First-principles data

compound; system; theory; remark; top optical phonon [cm-1]
half-Heusler niobium iron antimonide; under biaxial strain of -1% in the (001) plane; DFT (r2SCAN); without LO-TO splitting; 274